Computed values

According to r2SCAN, Rb3SiH7 in P4/mbm, no. 127 has a valence-band hole effective mass within the ab plane of 1.4 mₑ and an effective mass of holes in the c direction of 0.96 mₑ.
According to r2SCAN+rVV10, C5H6Br2N2 in Cmce, no. 64 has a hole effective mass along a of 1.1 mₑ, a hole effective mass along b of 14 mₑ and an effective mass of holes in the c direction of 24 mₑ.
At the r2SCAN level, LaTiOsO6 in P312 shows a valence-band hole effective mass within the ab plane of 13 mₑ and an effective mass of holes in the c direction of 23 mₑ.
According to r2SCAN, NaZnHSe in R-3m has a valence-band hole effective mass within the ab plane of 1.9 mₑ and an effective mass of holes in the c direction of 0.31 mₑ.
At the r2SCAN+rVV10 level, lanthanum(III) telluride in Pnma, no. 62 shows an effective mass of holes in the c direction of 0.40 mₑ, a hole effective mass along a of 0.60 mₑ and a hole effective mass along b of 1.9 mₑ.
According to r2SCAN+U, CoTaWO6 in P4_2nm, no. 102 has a valence-band hole effective mass within the ab plane of 5.0 mₑ.
At the r2SCAN+U level, BiTiWO6 in C2, no. 5 shows a hole eff. mass (9° from bc-plane normal) of 3.1 mₑ, a hole effective mass along b of 7.0 mₑ and a valence-band hole effective mass at an angle of 9° to c of 7.3 mₑ.
At the r2SCAN+rVV10 level, Rb2PmUTe4 in P2/m shows a hole effective mass along b of 1.5 mₑ and a mh* (4° from a) of 8.9 mₑ.
At the r2SCAN+rVV10 level, BaTeSe2 in P2/m, no. 10 shows an out-of-plane hole effective mass (⊥ ab) of 0.28 mₑ, a hole effective mass along b of 0.48 mₑ and a hole effective mass along a of 1.0 mₑ.
According to r2SCAN+U, Sr4CoRuO8 in Cmmm has an effective mass of holes in the c direction of 1.6 mₑ and a hole effective mass along a of 1.7 mₑ.
According to r2SCAN, SrAgIrF6 in P-31c, no. 163 has a valence-band hole effective mass within the ab plane of 10 mₑ and an effective mass of holes in the c direction of 14 mₑ.
According to r2SCAN, Ba2TmO3F in P4/nmm has a valence-band hole effective mass within the ab plane of 0.99 mₑ.
At the r2SCAN+rVV10 level, Li2CaNpCl8 in P-1, no. 2 shows a hole effective mass mh* at 12° from [010] of 16 mₑ and a hole effective mass at 14° from the normal to the ab plane of 34 mₑ.
According to r2SCAN+rVV10, Tl2TeS3 in Pnma, no. 62 has a hole effective mass along a of 0.52 mₑ, a hole effective mass along b of 0.57 mₑ and an effective mass of holes in the c direction of 2.3 mₑ.
At the r2SCAN level, CsMgZn3As2P in Pmm2, no. 25 shows a hole effective mass along a of 0.37 mₑ, a hole effective mass along b of 0.63 mₑ and an effective mass of holes in the c direction of 3.2 mₑ.
According to r2SCAN+rVV10, Tl2BaCeSe4 in P2/m, no. 10 has an out-of-plane hole effective mass (⊥ ab) of 0.48 mₑ, a hole effective mass along b of 0.67 mₑ and a hole effective mass along a of 1.5 mₑ.
At the r2SCAN level, Ra2AmF8 in C2/m, no. 12 shows a hole effective mass along b of 2.1 mₑ.
At the r2SCAN level, Cs2HPO4·2H2O in P2_1/c, no. 14 shows a hole eff. mass (9° from bc-plane normal) of 40 mₑ.
At the r2SCAN level, LiSrIrF6 in P312, no. 149 shows an effective mass of holes in the c direction of 48 mₑ.
According to r2SCAN, Sr6YAl(BO3)6 in R-3, no. 148 has a valence-band hole effective mass within the ab plane of 22 mₑ and an effective mass of holes in the c direction of 14 mₑ.
At the r2SCAN level, BaSrSn in Pnma, no. 62 shows a hole effective mass along b of 0.11 mₑ, a hole effective mass along a of 0.99 mₑ and an effective mass of holes in the c direction of 1.7 mₑ.
According to r2SCAN, Dy2HgO4 in C2/m, no. 12 has a hole eff. mass (12° from bc-plane normal) of 2.2 mₑ, a valence-band hole effective mass at an angle of 12° to c of 4.4 mₑ and a hole effective mass along b of 4.6 mₑ.
At the r2SCAN level, Cs4KF5 in I4/m, no. 87 shows a valence-band hole effective mass within the ab plane of 12 mₑ and an effective mass of holes in the c direction of 1.1 mₑ.
According to r2SCAN, Sr2NiH4 in Pmmn, no. 59 has a hole effective mass along a of 1.2 mₑ, a hole effective mass along b of 2.0 mₑ and an effective mass of holes in the c direction of 14 mₑ.
According to r2SCAN, Y2MgS4 in Cmc21 has an effective mass of holes in the c direction of 0.44 mₑ, a hole effective mass along b of 1.3 mₑ and a hole effective mass along a of 2.4 mₑ.
According to r2SCAN+rVV10, CsKAs2P in Fmmm has a hole effective mass along b of 0.41 mₑ, a hole effective mass along a of 0.59 mₑ and an effective mass of holes in the c direction of 0.92 mₑ.
According to r2SCAN+rVV10, Cs2N2Te in R-3m, no. 166 has a valence-band hole effective mass within the ab plane of 1.9 mₑ and an effective mass of holes in the c direction of 2.1 mₑ.
According to r2SCAN+rVV10, Sn5TeSe4 in I4, no. 79 has a valence-band hole effective mass within the ab plane of 0.26 mₑ and an effective mass of holes in the c direction of 0.50 mₑ.
At the r2SCAN+rVV10 level, Ag5BiTe4 in Pmmn, no. 59 shows a hole effective mass along b of 0.056 mₑ, an effective mass of holes in the c direction of 0.73 mₑ and a hole effective mass along a of 17 mₑ.
At the r2SCAN+rVV10 level, Rb2SiCl5F in I4mm shows a valence-band hole effective mass within the ab plane of 1.2 mₑ.
According to r2SCAN, Na4UO2(CO3)3 in Cc has a hole effective mass along b of 30 mₑ and a hole effective mass along a of 40 mₑ.
According to r2SCAN+rVV10, Cd3PCl3 in P-3m1 has a valence-band hole effective mass within the ab plane of 16 mₑ.